LaCuTeS (R-3m, rhombohedral) by r2SCAN+rVV10 -> m*_DOS (electrons) 0.43 m0, effective conduction band density of states (300 K) 7.1e+18 per cm³, energy separation to the next conduction band 0.68 eV, effective mass of holes 0.83 m0, m*_DOS,h 2.5 m0, effective DOS Nv (T = 300 K) 9.9e+19 per cm³
Ce2CdN2Te2 (P4_2/nmc, tetragonal) by DFT (r2SCAN) -> m*_DOS (electrons) 20 m0, effective conduction band density of states (300 K) 2.3e+21 per cm³, energy separation to the next conduction band 0.00 eV, effective mass of holes 0.59 m0, m*_DOS,h 1.8 m0, effective DOS Nv (T = 300 K) 6.2e+19 per cm³
BaTa2O6 (C2/m, monoclinic) by DFT (r2SCAN) -> m*_DOS (electrons) 1.8 m0, effective conduction band density of states (300 K) 6e+19 per cm³, energy separation to the next conduction band 0.51 eV, effective mass of holes 1.7 m0, m*_DOS,h 3.9 m0, effective DOS Nv (T = 300 K) 1.9e+20 per cm³
CsNaTlSb (R3m, rhombohedral) by r2SCAN+rVV10 -> m*_DOS (electrons) 1.4 m0, effective conduction band density of states (300 K) 4.2e+19 per cm³, energy separation to the next conduction band 0.70 eV, effective mass of holes 0.71 m0, m*_DOS,h 2.3 m0, effective DOS Nv (T = 300 K) 8.5e+19 per cm³
Pb3Cu3(PO4)4 (C2/c, monoclinic) by DFT (r2SCAN) -> m*_DOS (electrons) 9.0 m0, effective conduction band density of states (300 K) 6.8e+20 per cm³, spacing of the two lowest conduction bands in the spin channel of the CBM 0.00 eV, energy distance to the bottom of the conduction band of opposite spin 0.10 eV, effective mass of holes 6.2 m0, m*_DOS,h 6.5 m0
Ti4SnO10 (P-1, triclinic) by DFT (r2SCAN) -> m*_DOS (electrons) 2.0 m0, effective conduction band density of states (300 K) 7e+19 per cm³, energy separation to the next conduction band 0.07 eV, effective mass of holes 2.0 m0, m*_DOS,h 2.0 m0, effective DOS Nv (T = 300 K) 7e+19 per cm³
C18H10Cl2N2O (P-1, triclinic) by r2SCAN+rVV10 -> m*_DOS (electrons) 8.8 m0, effective conduction band density of states (300 K) 6.5e+20 per cm³, energy separation to the next conduction band 0.02 eV, effective mass of holes 18 m0, m*_DOS,h 8.2 m0, effective DOS Nv (T = 300 K) 5.9e+20 per cm³
CsAu(NH3) (C2/c, monoclinic) by DFT (r2SCAN) -> m*_DOS (electrons) 1.5 m0, effective conduction band density of states (300 K) 4.7e+19 per cm³, energy separation to the next conduction band 0.25 eV, effective mass of holes 0.67 m0, m*_DOS,h 1.6 m0, effective DOS Nv (T = 300 K) 5e+19 per cm³
CaSnF6 (Fm-3m, cubic) by DFT (r2SCAN) -> m*_DOS (electrons) 0.75 m0, effective conduction band density of states (300 K) 1.6e+19 per cm³, energy separation to the next conduction band 3.74 eV, effective mass of holes 5.6 m0, m*_DOS,h 21 m0, effective DOS Nv (T = 300 K) 2.4e+21 per cm³
LiBiCu2O4 (P4/nmm, tetragonal) by DFT (r2SCAN) -> m*_DOS (electrons) 3.7 m0, effective conduction band density of states (300 K) 1.8e+20 per cm³, spacing of the two lowest conduction bands in the spin channel of the CBM 0.55 eV, effective mass of holes 1.9 m0, m*_DOS,h 4.4 m0, effective DOS Nv (T = 300 K) 2.3e+20 per cm³
Rb2KRhF6 (Fm-3m, cubic) by DFT (r2SCAN) -> m*_DOS (electrons) 7.5 m0, effective conduction band density of states (300 K) 5.1e+20 per cm³, energy separation to the next conduction band 0.05 eV, effective mass of holes 21 m0, m*_DOS,h 39 m0, effective DOS Nv (T = 300 K) 6.2e+21 per cm³
C7H14N4OS (P-1, triclinic) by r2SCAN+rVV10 -> m*_DOS (electrons) 5.5 m0, effective conduction band density of states (300 K) 3.3e+20 per cm³, energy separation to the next conduction band 0.02 eV, effective mass of holes 43 m0, m*_DOS,h 17 m0, effective DOS Nv (T = 300 K) 1.7e+21 per cm³